compound	system	method	remark	result
gas-phase dissociation Rh(hfac)(C2H4)2⁻ → Rh(C2H4)2⁻ + hfac	hfac: hexafluoroacetylacetonato	ωB97M-V//ωB97X-D3(BJ)	not checked against measurements	E_diss at 0 K 4.62 eV
amorphous HfO2 with 6.7 OH/nm²	reaction O-H* + Hf(MeCp)2Me2 → O-Hf(MeCp)2Me* + CH4 (Hf(MeCp)2Me2 = dimethylbis(methylcyclopentadienyl)hafnium), 1.19 nm² cell	r2SCAN+rVV10	this method missed its lab check on barriers; a higher saddle may lie on the way; an approximate top, which may be no true saddle; one patch of a glass that a learned potential made	ΔETS (vs. separated reactants) -0.52 eV
insertion reaction GaF3 + SiCl2 → Ga(SiCl2F)F2 in the gas phase	-	collision theory for hard spheres 5 Å across	not checked against measurements; no saddle was found, and the real rate may be far lower; may be far slower at low pressure	upper bound on log10(k∞/cm³ molecule⁻¹ s⁻¹) at 100 °C -9.5; upper bound on log10(k∞/cm³ molecule⁻¹ s⁻¹) at 200 °C -9.5; upper bound on log10(k∞/cm³ molecule⁻¹ s⁻¹) at 300 °C -9.4; upper bound on log10(k∞/cm³ molecule⁻¹ s⁻¹) at 400 °C -9.4
the gas-phase reaction Al(CH3CH(CH2)CH3)2Br → Al(CH3CH(CH2)CH3)(CH3)Br + CH3CHCH2	-	PBE0-D3(BJ)	-	transition-state imaginary frequency, given as a positive number 452 1/cm; breaking C–C bond length in the transition state 2.14 Å; d(Al–C) at the transition state for the bond being cleaved 2.005 Å; Al-C bond length in the transition state (forming bond) 2.118 Å
HF-mediated Si–Ge bond scission in the SiGe model cluster Si(GeH3)2(OH)-GeH3 in water	3 further explicit waters, etchant at 1 mol/L, associative path	ωB97M-V/C-PCM//B3LYP-D4	this method missed its lab check; the change with temperature is unreliable; ωB97M-V's barriers for Ge and SiGe are far above those from measured etch rates	common logarithm of the transition-state theory (TST) rate per bond per second in 1 molar etchant at 80 °C -1.3
gaseous B(OEt)2	name: diethoxoboron	ωB97M-V//ωB97X-D3(BJ)	-	weight of B-centered 2s orbitals in the relaxed anion's excess-electron orbital 38 %; weight of B-centered 2p orbitals in the relaxed anion's excess-electron orbital 33 %; weight of O-centered 2p orbitals in the relaxed anion's excess-electron orbital 10 %; share of the attached electron's orbital in the relaxed anion not accounted for by the isolated atoms' occupied shells 13 %; RMS radius of the excess-electron orbital in the relaxed anion 1.8 Å
aluminum-terminated C2/m Al8Mo3(100) with an atomically flat, uncontaminated surface	cut with its top layer 0.37 Å above the next (Al) layer, termination variant 1, primitive surface cell, cell with β = 101°	r2SCAN meta-GGA	-	relaxation of the surface layer spacing d12 (positive if it expands) -57.3 %
rutile-type TiO2 with 1 Al and 1 Ta substituted on the Ti sublattice per 8-formula-unit cell	lowest arrangement found, (110) film clamped to the lattice of MoO2, space group Cm, the ideal rutile cell's axes a ≤ b	DFT-LDA	the same calculation in r2SCAN+rVV10 missed its lab check; for one orientation of the dopants; the cell is polar, so this may be a frozen ferroelectric's response; r2SCAN+rVV10 missed a lab check of how strain shifts anatase's soft mode; undoped rutile TiO2 comes out much too soft	a-axis soft-mode frequency 170 1/cm; soft-mode frequency along the b axis 170 1/cm; soft-mode frequency along the c axis 116 1/cm; soft-mode fraction of the ionic dielectric tensor component ε_ion,aa 0.28; b-axis soft-mode contribution normalized to the b-axis ionic dielectric constant 0.28; proportion of the ionic dielectric response along c arising from the soft phonon 0.31
NH3_ads + I_ads → NH2_ads + HI_ads on Mo2N(001) (β phase, Mo/N-terminated)	-	optB88-vdW//rev-vdW-DF2	not checked against measurements; the program warned about an electronic state	reaction energy relative to isolated adsorbed species, without coadsorbate interactions 2.09 eV
aqueous conversion of [Cr(C2H8N2)(H2O)4]³⁺ (octahedral, quartet, ligand bound by 2 amine N) to [Cr(C2H9N2)(OH)(H2O)4]³⁺ (octahedral, quartet, ligand bound by 1 amine N, protonated at amine N)	balanced by liquid water; ligand, in any protonation state: ethylenediamine	ωB97M-V/SMD//B3LYP-D4 with no outer waters	not checked against measurements	change in standard Gibbs free energy at 25 °C 4.8 kJ/mol
the aqueous cleavage of the Si-O bond of Si(C2H5)(OH)2-OSiH3 (a cluster model of a low-k film or a silane's monolayer) by F⁻	3 further explicit waters, etchant at 1 mol/L, associative path	ωB97M-V/SMD//B3LYP-D4	this method missed its lab check; the change with temperature is unreliable	effective activation Gibbs energy at 80 °C (maximum rise above the lowest preceding minimum, reactants included) 80.2 kJ/mol; common logarithm of the transition-state theory (TST) rate per bond per second in 1 molar etchant at 80 °C 1.0
aqueous conversion of [In(C3H6NO2)(H2O)4]²⁺ (octahedral, singlet, ligand bound by 1 amine N and 1 carboxyl O) to [In(C3H7NO2)(OH)(H2O)5]²⁺ (pentagonal bipyramidal, singlet, ligand bound by 1 carboxyl O, protonated at amine N)	balanced by liquid water; ligand, in any protonation state: L-alaninate	r2SCAN-D4/SMD//B3LYP-D4 with no outer waters	not checked against measurements	change in standard Gibbs free energy at 25 °C 15.4 kJ/mol
the reaction HCl* → Cl* + H* on Si-terminated Mo5Si3(110)	-	r2SCAN+rVV10//rev-vdW-DF2	not checked against measurements	reaction energy relative to isolated adsorbed species, without coadsorbate interactions -2.05 eV
SiO2 in a low-density amorphous state	one triplet O2 molecule, at one cell's lowest site, centred 3.15 Å from the nearest atom of the undisturbed glass, closest contact O to O 3.11 Å	PBE0-D3(BJ) on r2SCAN+rVV10 geometries	not checked against measurements; the glass is a bond-switching model; the search can miss sites where the gas takes an electron or reacts	binding energy of the dissolved species in the host (free gas as zero, negative if bound) -0.23 eV
amorphous InGaZnO4	O atom (neighbours Ga at 1.85 Å (which has 4 O), Ga at 1.86 Å (4 O), Zn at 2.00 Å (4 O); 2.83 Å from the defect) at an O vacancy (charge +2; the missing O was bonded to 1 In and 2 Ga; nearest metals In at 2.1 Å, Ga at 2.6 Å, Ga at 2.7 Å, Ga at 2.8 Å and Zn at 3.0 Å), 1 eV broadening, energy scale calibrated to ZnO's measured peak	r2SCAN with half a core hole	such values missed their lab check; a learned potential made the glass; includes a lasting rearrangement of the glass	onset energy of the oxygen K-edge NEXAFS spectrum at the 0.25 Mb level 532.83 eV; O K-edge XAS centroid (528–548 eV) 539.05 eV; energy of the 1st of 4 peaks in the oxygen K-edge X-ray absorption spectrum 535.8 eV; O K-edge XAS peak position (peak 2 of 4) 537.2 eV; oxygen K-edge NEXAFS peak position (3rd peak out of 4) 540.5 eV; photon energy of the 4th of 4 absorption maxima at the oxygen K edge 544.4 eV
amorphous WO3 with an OH density of 4.1 nm⁻², as a model of native W oxide	MoCl5 adsorbed on a full inhibitor layer of butylphosphonic acid (bound by BuPO3H2 + OH* → PC4H10O3* + H2O; 1.4 per nm²), 1.46 nm² cell	HSE06-D3(BJ)//r2SCAN+rVV10	not checked against measurements; one patch of a glass that a learned potential made	energy of molecular adsorption, with negative values meaning bound -1.24 eV